tetragonal Zr5Ag (P4/mmm) by r²SCAN -> number of electrons in occupied 4d states per Zr atom 3.1, normalized first moment of the occupied Zr 4d projected density of states about EF -1.44 eV, number of electrons in occupied 4d states per Ag atom 9.7, normalized first moment of the occupied Ag 4d projected density of states about EF -5.38 eV